DFT results

formula; system; method; remark; result
RuAl(110) bearing 1.0 F per nm² on the terrace; etch step *AlF + *F → AlF2(g) (the Al is an adatom, and takes F from the terrace), 1.00 nm^2 surface supercell; r²SCAN+rVV10; r2SCAN+rVV10's magnetism here may be an artefact; "interatomic Al-F distance in the activated complex (bond made by the reaction) 2.55 Å; r(Al-F) at the TS, bond broken 1.77 Å; Ru-F interatomic distance at the saddle point, shorter of two bonds the reaction breaks 2.72 Å; Ru-F interatomic distance at the saddle point, longer of two bonds the reaction breaks 2.74 Å; minimum possible magnitude of the TS imaginary frequency 165 cm⁻¹"
hydroxylated α-Al2O3(0001), with 5.1 terminal OH and 5.1 bridging OH per nm²; etch step *Al + *OH + HF(g) → *Al-F + H2O(g) (HF turning OH into H2O), 1.37 nm^2 surface supercell; r²SCAN+rVV10; -; "interatomic Al-F distance in the activated complex (bond made by the reaction) 2.44 Å; interatomic O-H distance in the activated complex (bond made by the reaction) 1.11 Å; r(F-H) at the TS, bond broken 1.25 Å; r(O-Al) at the TS, bond broken 1.83 Å; minimum possible magnitude of the TS imaginary frequency 239 cm⁻¹"